[r²SCAN] Ti2MoSn [P4/mmm] (remark: metallic, and in good metals electrons carry most of the heat): electronic thermal conductivity by Wiedemann Franz at 300 K = 22 W/(m K), bulk over shear modulus = 2.37, longitudinal sound speed = 5.58 km/s, transverse sound speed = 2.90 km/s, mean sound speed = 3.25 km/s, Debye temperature = 374 K, minimum lattice thermal conductivity = 0.95 W/(m K)
[r²SCAN] orthorhombic InNb₃ [No. 63] (remark: metallic, and in good metals electrons carry most of the heat): electronic thermal conductivity by Wiedemann Franz at 300 K = 13 W/(m K), bulk over shear modulus = 2.64, longitudinal sound speed = 5.20 km/s, transverse sound speed = 2.61 km/s, mean sound speed = 2.92 km/s, Debye temperature = 328 K, minimum lattice thermal conductivity = 0.82 W/(m K)
[r²SCAN] orthorhombic GaNb₃C [No. 63] (remark: metallic, and in good metals electrons carry most of the heat): electronic thermal conductivity by Wiedemann Franz at 300 K = 15 W/(m K), bulk over shear modulus = 2.12, longitudinal sound speed = 6.50 km/s, transverse sound speed = 3.50 km/s, mean sound speed = 3.91 km/s, Debye temperature = 473 K, minimum lattice thermal conductivity = 1.2 W/(m K)
[r²SCAN] Nb3S4 [P63/m] (remark: metallic, and in good metals electrons carry most of the heat): electronic thermal conductivity by Wiedemann Franz at 300 K = 1.9 W/(m K), bulk over shear modulus = 1.77, longitudinal sound speed = 5.78 km/s, transverse sound speed = 3.28 km/s, mean sound speed = 3.65 km/s, Debye temperature = 404 K, minimum lattice thermal conductivity = 0.95 W/(m K)
[r²SCAN] cubic Co₇Mn₉ [No. 221] (remark: metallic, and in good metals electrons carry most of the heat): electronic thermal conductivity by Wiedemann Franz at 300 K (PBEsol) = 46 W/(m K), bulk over shear modulus = 1.62, longitudinal sound speed = 6.27 km/s, transverse sound speed = 3.65 km/s, mean sound speed = 4.05 km/s, Debye temperature = 529 K, minimum lattice thermal conductivity = 1.5 W/(m K)
[r²SCAN] hexagonal Au₅Sr [No. 191] (remark: metallic, and in good metals electrons carry most of the heat): electronic thermal conductivity by Wiedemann Franz at 300 K = 47 W/(m K), bulk over shear modulus = 4.04, longitudinal sound speed = 3.14 km/s, transverse sound speed = 1.36 km/s, mean sound speed = 1.53 km/s, Debye temperature = 165 K, minimum lattice thermal conductivity = 0.42 W/(m K)
[r2SCAN+rVV10] Y4N3 [R-3m] (remark: metallic, and in good metals electrons carry most of the heat): electronic thermal conductivity by Wiedemann Franz at 300 K (PBEsol) = 31 W/(m K), bulk over shear modulus = 1.81, longitudinal sound speed = 6.09 km/s, transverse sound speed = 3.43 km/s, mean sound speed = 3.82 km/s, Debye temperature = 440 K, minimum lattice thermal conductivity = 1.1 W/(m K)
[r²SCAN] Nb3Al3C [Fd-3m] (remark: metallic, and in good metals electrons carry most of the heat): electronic thermal conductivity by Wiedemann Franz at 300 K = 9.6 W/(m K), bulk over shear modulus = 1.57, longitudinal sound speed = 7.59 km/s, transverse sound speed = 4.46 km/s, mean sound speed = 4.94 km/s, Debye temperature = 601 K, minimum lattice thermal conductivity = 1.5 W/(m K)
[r²SCAN] AuSn [P21/m] (remark: metallic, and in good metals electrons carry most of the heat): electronic thermal conductivity by Wiedemann Franz at 300 K = 56 W/(m K), bulk over shear modulus = 4.07, longitudinal sound speed = 2.99 km/s, transverse sound speed = 1.29 km/s, mean sound speed = 1.45 km/s, Debye temperature = 154 K, minimum lattice thermal conductivity = 0.39 W/(m K)
[r²SCAN] BaCuSn2 [Cmcm] (remark: metallic, and in good metals electrons carry most of the heat): electronic thermal conductivity by Wiedemann Franz at 300 K = 23 W/(m K), bulk over shear modulus = 1.70, longitudinal sound speed = 3.68 km/s, transverse sound speed = 2.12 km/s, mean sound speed = 2.35 km/s, Debye temperature = 232 K, minimum lattice thermal conductivity = 0.48 W/(m K)
[r²SCAN] orthorhombic Ru₄TaTi₃ [No. 47] (remark: metallic, and in good metals electrons carry most of the heat): electronic thermal conductivity by Wiedemann Franz at 300 K = 58 W/(m K), bulk over shear modulus = 2.02, longitudinal sound speed = 6.25 km/s, transverse sound speed = 3.41 km/s, mean sound speed = 3.80 km/s, Debye temperature = 462 K, minimum lattice thermal conductivity = 1.2 W/(m K)
[r²SCAN] ZrTiSi [P4/nmm] (remark: metallic, and in good metals electrons carry most of the heat): electronic thermal conductivity by Wiedemann Franz at 300 K = 19 W/(m K), bulk over shear modulus = 1.77, longitudinal sound speed = 6.78 km/s, transverse sound speed = 3.85 km/s, mean sound speed = 4.28 km/s, Debye temperature = 489 K, minimum lattice thermal conductivity = 1.2 W/(m K)
[r²SCAN] tetragonal ScBa₂O₄ [No. 139] (remark: metallic, and in good metals electrons carry most of the heat): electronic thermal conductivity by Wiedemann Franz at 300 K (PBEsol) = 2.4 W/(m K), bulk over shear modulus = 2.13, longitudinal sound speed = 5.34 km/s, transverse sound speed = 2.87 km/s, mean sound speed = 3.20 km/s, Debye temperature = 374 K, minimum lattice thermal conductivity = 0.95 W/(m K)
[r²SCAN] trigonal Rh₃Ge₂ [No. 164] (remark: metallic, and in good metals electrons carry most of the heat): electronic thermal conductivity by Wiedemann Franz at 300 K = 110 W/(m K), bulk over shear modulus = 2.76, longitudinal sound speed = 5.33 km/s, transverse sound speed = 2.64 km/s, mean sound speed = 2.96 km/s, Debye temperature = 357 K, minimum lattice thermal conductivity = 0.97 W/(m K)
[r²SCAN] cubic SnNiGe [No. 216] (remark: metallic, and in good metals electrons carry most of the heat): electronic thermal conductivity by Wiedemann Franz at 300 K = 63 W/(m K), bulk over shear modulus = 3.20, longitudinal sound speed = 4.39 km/s, transverse sound speed = 2.06 km/s, mean sound speed = 2.32 km/s, Debye temperature = 265 K, minimum lattice thermal conductivity = 0.70 W/(m K)
[r²SCAN] ζ-V₄C₃ (remark: metallic, and in good metals electrons carry most of the heat): electronic thermal conductivity by Wiedemann Franz at 300 K = 22 W/(m K), bulk over shear modulus = 1.65, longitudinal sound speed = 9.18 km/s, transverse sound speed = 5.31 km/s, mean sound speed = 5.90 km/s, Debye temperature = 823 K, minimum lattice thermal conductivity = 2.4 W/(m K)
[r²SCAN] rhombohedral InAg₅ [No. 155] (remark: metallic, and in good metals electrons carry most of the heat): electronic thermal conductivity by Wiedemann Franz at 300 K = 150 W/(m K), bulk over shear modulus = 3.64, longitudinal sound speed = 3.64 km/s, transverse sound speed = 1.63 km/s, mean sound speed = 1.84 km/s, Debye temperature = 209 K, minimum lattice thermal conductivity = 0.56 W/(m K)
[r²SCAN] cubic InPdZr₆ [No. 200] (remark: metallic, and in good metals electrons carry most of the heat): electronic thermal conductivity by Wiedemann Franz at 300 K = 9.1 W/(m K), bulk over shear modulus = 2.59, longitudinal sound speed = 4.69 km/s, transverse sound speed = 2.37 km/s, mean sound speed = 2.65 km/s, Debye temperature = 285 K, minimum lattice thermal conductivity = 0.68 W/(m K)
[r²SCAN] hexagonal NiMnP [No. 189] (remark: metallic, and in good metals electrons carry most of the heat): electronic thermal conductivity by Wiedemann Franz at 300 K (PBEsol) = 14 W/(m K), bulk over shear modulus = 1.66, longitudinal sound speed = 6.13 km/s, transverse sound speed = 3.54 km/s, mean sound speed = 3.93 km/s, Debye temperature = 514 K, minimum lattice thermal conductivity = 1.4 W/(m K)
[r²SCAN] tetragonal Ag₄Pd₂Ca [No. 139] (remark: metallic, and in good metals electrons carry most of the heat): electronic thermal conductivity by Wiedemann Franz at 300 K = 100 W/(m K), bulk over shear modulus = 3.36, longitudinal sound speed = 3.98 km/s, transverse sound speed = 1.84 km/s, mean sound speed = 2.07 km/s, Debye temperature = 233 K, minimum lattice thermal conductivity = 0.61 W/(m K)
[r²SCAN] Ca2ZnIn3 [Cm] (remark: metallic, and in good metals electrons carry most of the heat): electronic thermal conductivity by Wiedemann Franz at 300 K = 23 W/(m K), bulk over shear modulus = 1.63, longitudinal sound speed = 3.98 km/s, transverse sound speed = 2.31 km/s, mean sound speed = 2.56 km/s, Debye temperature = 260 K, minimum lattice thermal conductivity = 0.55 W/(m K)
[r²SCAN] hexagonal GaAuV₄C₂ [No. 187] (remark: metallic, and in good metals electrons carry most of the heat): electronic thermal conductivity by Wiedemann Franz at 300 K = 29 W/(m K), bulk over shear modulus = 1.75, longitudinal sound speed = 6.41 km/s, transverse sound speed = 3.65 km/s, mean sound speed = 4.06 km/s, Debye temperature = 527 K, minimum lattice thermal conductivity = 1.5 W/(m K)
[r²SCAN] tetragonal Cu₂CaGeSi [No. 107] (remark: metallic, and in good metals electrons carry most of the heat): electronic thermal conductivity by Wiedemann Franz at 300 K = 80 W/(m K), bulk over shear modulus = 1.75, longitudinal sound speed = 5.57 km/s, transverse sound speed = 3.17 km/s, mean sound speed = 3.53 km/s, Debye temperature = 412 K, minimum lattice thermal conductivity = 1.0 W/(m K)
[r²SCAN] orthorhombic SnZnAuZr [No. 47] (remark: metallic, and in good metals electrons carry most of the heat): electronic thermal conductivity by Wiedemann Franz at 300 K = 33 W/(m K), bulk over shear modulus = 2.25, longitudinal sound speed = 4.24 km/s, transverse sound speed = 2.24 km/s, mean sound speed = 2.50 km/s, Debye temperature = 280 K, minimum lattice thermal conductivity = 0.68 W/(m K)
[r²SCAN] tetragonal CoTa₂ [No. 140] (remark: metallic, and in good metals electrons carry most of the heat): electronic thermal conductivity by Wiedemann Franz at 300 K = 15 W/(m K), bulk over shear modulus = 2.88, longitudinal sound speed = 4.77 km/s, transverse sound speed = 2.33 km/s, mean sound speed = 2.61 km/s, Debye temperature = 313 K, minimum lattice thermal conductivity = 0.85 W/(m K)
[r²SCAN] orthorhombic AlAuDy [No. 62] (remark: metallic, and in good metals electrons carry most of the heat): electronic thermal conductivity by Wiedemann Franz at 300 K = 17 W/(m K), bulk over shear modulus = 2.08, longitudinal sound speed = 4.05 km/s, transverse sound speed = 2.19 km/s, mean sound speed = 2.44 km/s, Debye temperature = 266 K, minimum lattice thermal conductivity = 0.62 W/(m K)
[r²SCAN] EuPdIn2 [Cmcm] (remark: metallic, and in good metals electrons carry most of the heat): electronic thermal conductivity by Wiedemann Franz at 300 K (PBEsol) = 37 W/(m K), bulk over shear modulus = 2.30, longitudinal sound speed = 3.41 km/s, transverse sound speed = 1.79 km/s, mean sound speed = 2.00 km/s, Debye temperature = 207 K, minimum lattice thermal conductivity = 0.47 W/(m K)
[r2SCAN+rVV10] cubic AsTe [No. 225] (remark: metallic, and in good metals electrons carry most of the heat): electronic thermal conductivity by Wiedemann Franz at 300 K (PBEsol + spin-orbit coupling) = 67 W/(m K), bulk over shear modulus = 3.09, longitudinal sound speed = 3.91 km/s, transverse sound speed = 1.86 km/s, mean sound speed = 2.09 km/s, Debye temperature = 212 K, minimum lattice thermal conductivity = 0.49 W/(m K)
[r²SCAN] CaCu5-type Cu₅Sr (remark: metallic, and in good metals electrons carry most of the heat): electronic thermal conductivity by Wiedemann Franz at 300 K = 71 W/(m K), bulk over shear modulus = 2.72, longitudinal sound speed = 4.38 km/s, transverse sound speed = 2.17 km/s, mean sound speed = 2.44 km/s, Debye temperature = 290 K, minimum lattice thermal conductivity = 0.77 W/(m K)
[r²SCAN] tetragonal RhTa [No. 123] (remark: metallic, and in good metals electrons carry most of the heat): electronic thermal conductivity by Wiedemann Franz at 300 K (PBEsol) = 59 W/(m K), bulk over shear modulus = 2.91, longitudinal sound speed = 4.98 km/s, transverse sound speed = 2.42 km/s, mean sound speed = 2.72 km/s, Debye temperature = 324 K, minimum lattice thermal conductivity = 0.88 W/(m K)
[r²SCAN] orthorhombic HfSc₃N₄ [No. 65] (remark: metallic, and in good metals electrons carry most of the heat): electronic thermal conductivity by Wiedemann Franz at 300 K = 72 W/(m K), bulk over shear modulus = 1.27, longitudinal sound speed = 8.37 km/s, transverse sound speed = 5.18 km/s, mean sound speed = 5.72 km/s, Debye temperature = 756 K, minimum lattice thermal conductivity = 2.1 W/(m K)
[r²SCAN] hexagonal InNiTh [No. 189] (remark: metallic, and in good metals electrons carry most of the heat): electronic thermal conductivity by Wiedemann Franz at 300 K = 13 W/(m K), bulk over shear modulus = 2.57, longitudinal sound speed = 3.86 km/s, transverse sound speed = 1.96 km/s, mean sound speed = 2.19 km/s, Debye temperature = 235 K, minimum lattice thermal conductivity = 0.56 W/(m K)